{"formula": "Ga5Al3N8", "sg": "Cm", "case": "Cm ordering, 50% unlike pairs", "xc": "DFT (PBEsol)", "lattice constant a [Å]": 10.24, "lattice constant b [Å]": 6.309, "lattice constant c [Å]": 7.487, "density [g/cm³]": 5.097, "mean distance to the nearest neighbour [Å]": 1.913, "β of the conventional cell [°]": 133.1}
{"formula": "FePtCo6", "sg": "P4/mmm", "xc": "DFT (PBEsol)", "lattice constant a [Å]": 3.548, "lattice constant c [Å]": 7.094, "density [g/cm³]": 11.24, "mean distance to the nearest neighbour [Å]": 2.477, "shortest distance from Co to its first shell of neighbours [Å]": 2.466, "longest distance from Co to its first shell of neighbours [Å]": 2.551}
{"formula": "CuAu-I ordered InGaAs2", "sg": "P-4m2", "xc": "DFT (PBEsol)", "lattice constant a [Å]": 4.146, "lattice constant c [Å]": 5.900, "density [g/cm³]": 5.476, "mean distance to the nearest neighbour [Å]": 2.512, "shortest distance from Ga to its first shell of neighbours [Å]": 2.478, "longest distance from Ga to its first shell of neighbours [Å]": 2.478}
{"formula": "Sr2HfTiO6", "sg": "P4/mmm", "case": "at 12 GPa", "xc": "DFT (PBEsol)", "lattice constant a [Å]": 5.534, "lattice constant c [Å]": 3.944, "density [g/cm³]": 6.841, "mean distance to the nearest neighbour [Å]": 2.095, "shortest distance from O to its first shell of neighbours [Å]": 1.900, "longest distance from O to its first shell of neighbours [Å]": 2.014}
{"formula": "NaHZnSiO4", "sg": "P212121", "case": "+1.5% (100) biaxial strain", "xc": "DFT (PBEsol)", "lattice constant a [Å]": 5.111, "lattice constant b [Å]": 7.774, "lattice constant c [Å]": 9.475, "density [g/cm³]": 3.201, "mean distance to the nearest neighbour [Å]": 1.609, "shortest distance from Na to its first shell of neighbours [Å]": 2.447}
{"formula": "HfZrSnGeO8", "sg": "Pm", "case": "-1.5% axial strain in the [001] direction", "xc": "DFT (PBEsol)", "lattice constant a [Å]": 4.755, "lattice constant b [Å]": 3.159, "lattice constant c [Å]": 9.300, "density [g/cm³]": 7.004, "mean distance to the nearest neighbour [Å]": 1.995, "shortest distance from Hf to its first shell of neighbours [Å]": 2.052}
{"formula": "Li6PBi", "sg": "P-6m2", "case": "+0.75% (0001) biaxial strain", "xc": "DFT (PBE)", "lattice constant a [Å]": 4.577, "lattice constant c [Å]": 8.062, "density [g/cm³]": 3.197, "mean distance to the nearest neighbour [Å]": 2.573, "shortest distance from P to its first shell of neighbours [Å]": 2.568, "longest distance from P to its first shell of neighbours [Å]": 2.918}
{"formula": "Ti4Si3Ge", "sg": "P2/m", "xc": "DFT (PBEsol)", "lattice constant a [Å]": 4.284, "lattice constant b [Å]": 3.614, "lattice constant c [Å]": 7.539, "density [g/cm³]": 4.966, "mean distance to the nearest neighbour [Å]": 2.599, "β of the conventional cell [°]": 93.84}